Computed values

RPBE predicts that a (001)-oriented MgV₁₀Cu₇ surface (Amm2, no. 38) has a RPBE molecular adsorption energy of CO₂ of -0.84 eV.

RPBE predicts that a (100)-oriented YPd₄Cu₆Au₂ surface (Cm, no. 8) has a RPBE molecular adsorption energy of CO₂ of -0.70 eV.